First-principles data

breaking of the Si–C bond in SiF3-CH(SiH3)2 (model cluster for SiC or SiCO) by aqueous HF, microsolvated by 3 extra waters, 1 mol/L etchant, associative route / DLPNO-CCSD(T)/CBS//B3LYP-D4 plus ωB97M-V/SMD solvation (remark: this method missed its lab check) / Gibbs free energy of activation ΔG‡ at 25 °C for the greatest climb from the reactants or any previously reached minimum: 161.9 kJ mol⁻¹ / log10 of the Eyring rate constant per bond (s⁻¹) at 25 °C and 1 M etchant: -15.6
4H-SiC(0001), with one H on each top Si atom, Xe atom (no bond to the surface) of reacted XeF2 (split into Xe (with no bond to the surface), HF (with H from the slab, with no bond to the surface) and F (on Si)), coverage 1.02 per nm² / PBEsol ΔSCF on r2SCAN+rVV10 geometries (remark: its lab check passed, but had no case like this; other products may be lower) / Xe 3d5/2 core-level binding energy (CLBE, from the surface's pre-adsorption vacuum level, aligned to one measured peak): 675.12 eV
amorphous InGaZnO_x (In/Ga/Zn molar ratio 3/2/1), O atom (bonded to 3 In; 3.14 Å from the defect) at an O vacancy (charge 0; the missing O was bonded to 2 In and 1 Ga; nearest metals In at 1.7 Å, In at 1.8 Å, Ga at 2.4 Å, In at 3.0 Å and Ga at 3.4 Å) / HSE06 on r2SCAN geometries (remark: such values missed their lab check; a learned potential made the glass; the sign means little, as η is near 1) / C_Q(¹⁷O): 5.02 MHz
F_ad on the Al/Co-terminated (110) facet of CoAl / detailed balance with unit sticking on optB88-vdW//rev-vdW-DF2 (remark: the same calculation in rev-vdW-DF2 missed its lab check on binding energies) / desorption rate constant at 200 °C, log10(k/s⁻¹): -35.8 / desorption rate constant at 300 °C, log10(k/s⁻¹): -27.1 / desorption rate constant at 400 °C, log10(k/s⁻¹): -20.9
first transition state in the aqueous oxidation of the Si-C bond of Si(OSiH3)3-CH3 (a cluster model of a low-k organosilicate) by HO2⁻, 3 further explicit waters, etchant at 1 mol/L, multistep oxidation; at this point: Si-O forms / ωB97M-V/SMD//B3LYP-D4 / WBI(Si–C_leaving): 0.83 / IAO partial charge of the central Si: 1.79 e / intrinsic atomic orbital (IAO) charge of the departing carbon: -0.91 e / WBI of the forming Si–O bond: 0.11
gas-phase dissociative ionization e⁻ + AlCpCl2 → AlCl2 + Cp⁺ + 2 e⁻ / ωB97M-V//ωB97X-D3(BJ) (remark: not checked against measurements) / thermodynamic energy threshold E_thr at 0 K: 11.84 eV
wurtzite AlN with Sc on 16.7% of the cation sites, (0001) film at +2% biaxial strain, one quasi-random Al40Sc8N48 cell, lowest unconstrained path found for polarization reversal in 48 formula units / r2SCAN+rVV10 / VTS per cation: 22.38 Å3 / c/a ratio in the transition-state geometry: 1.515 / calculated E_gap (at the transition state): 3.38 eV
the 180° domain wall on (10-10) in wurtzite Al0.926Mg0.037Zr0.037N, the zigzag inversion boundary IDB*, one random arrangement of 216 sites / r2SCAN+rVV10 (remark: not checked against measurements) / EDW: 229 mJ/m² / mean areal energy barrier for flat-wall motion over one step: 479 mJ/m²
decomposition step of surface-bound cyclic CH2CH2CH2CH2CHCH to cyclic CH2CH2CH2CHCHCH plus adsorbed H on Ir(111) / harmonic transition-state theory on rev-vdW-DF2 (remark: this method missed its lab check on barriers) / log10(kf/s⁻¹) at 200 °C: 10.3 / log10(kf/s⁻¹) at 300 °C: 10.9 / log10(kf/s⁻¹) at 400 °C: 11.3 / log10 kb (s⁻¹ per site, unit coverages) at 300 °C: 4.8 / common logarithm of the reaction probability per molecule striking the surface from the gas at 300 °C: 0.0
antipolar Pbca phase of Hf0.5Zr0.5O2 with 3.12% Te substitution on the cation sublattice, fully relaxed, single Zr16Hf15TeO64 SQS / r2SCAN+rVV10 / cell volume divided by the number of cation sites: 33.45 Å3
Si0.5Ge0.5(100) 2×1 with a single Cl bonded to each dimer atom, etch step Cl2(g) → Cl (near the surface, with no covalent bond to it) + Cl (on a further Si), with none of the surface's bonds parted (the first reaction of Cl2 near the Si-Si back bond of (*Si)SiCl3; once the site has reacted with 2 Cl2), simulation cell with a 1.22 nm² cross-section parallel to the surface / HSE06-D3(BJ)//r2SCAN+rVV10 (remark: not checked against measurements; includes the strain of a crowded layer; one random arrangement of the alloy) / initial-state adsorption energy E_ads (negative values indicate binding): -0.23 eV / E(product) − E(separated reactants): 1.01 eV
gas-phase reaction Ir(iPr-amd)(chd) → Ir(chd) + iPr-amd, chd: 1,3-cyclohexadiene, iPr-amd: N,N'-diisopropylacetamidinato / a collision-limit estimate on ωB97M(2)//PBE0-D3(BJ) (remark: not checked against measurements) / log₁₀ of the upper-bound high-pressure-limit rate coefficient in s⁻¹ at 200 °C: -36.0 / log₁₀ of the upper-bound high-pressure-limit rate coefficient in s⁻¹ at 300 °C: -26.0 / log₁₀ of the upper-bound high-pressure-limit rate coefficient in s⁻¹ at 400 °C: -18.9
single Ag atom on freestanding graphene with a H-terminated four-atom hole (one C and its three neighbours), one H on each of 6 rim atoms / HSE06+rVV10 on r2SCAN+rVV10 geometries (remark: not checked against measurements) / energy barrier for passing through the monolayer from the landing site: 1.12 eV
freestanding Hf0.5Zr0.5O2 membrane with (001) faces and 6 cation layers, derived from the tetragonal P42/nmc polymorph, indices in the a, b, c = 3.6, 3.6, 5.2 Å setting, Hf/Zr alternating plane by plane, after adsorption of 1 H2O per side per 26 Å² cell / r2SCAN on r2SCAN+rVV10 geometries (remark: the same calculation in r2SCAN+rVV10 missed its lab check; the film left that phase as it relaxed, and what it became depends on the search) / ΔE per adsorbed H2O with respect to the clean film (negative when adsorption is favored): -1.996 eV
aqueous [MoO2(H3SiO4)2(OH)]⁻, trigonal bipyramidal, singlet, ligand bound by 2 O, protonated at O ×6; ligand, in any protonation state: silicate / B3LYP-D4/C-PCM with no outer waters / distance from the most positive H to its bonded O atom: 0.969 angstrom / vibrational zero-point energy: 301.4 kJ mol⁻¹ / coordination number of the Mo center: 5
bare Ru(0001) versus amorphous Ta2O5 with 4.7 OH per nm², initial uptake of bis(ethylcyclopentadienyl)ruthenium after the inhibitor trimethoxy(propyl)silane (100 Pa; a layer with a one-molecule gap in each cell wherever it stays), precursor at 10 Pa / transition-state theory on optB88-vdW//r2SCAN+rVV10 (no better than guessing on published processes) (remark: r2SCAN+rVV10 missed its lab check on sticking probabilities; first steps on ideal surfaces, not a film's selectivity; one patch of a glass that a learned potential made; the limits are for a further step that takes 1 s or no time; the slab has a lower form; this approach missed its lab check on selectivity; uptake on Ta2O5 is rough) / lower bound on the base-10 logarithm of the uptake rate on Ru(0001) relative to Ta2O5 at 150 °C: 0.0 / maximum log10 ratio of uptake rates, Ru(0001) over Ta2O5, at 150 °C (upper bound): 11.2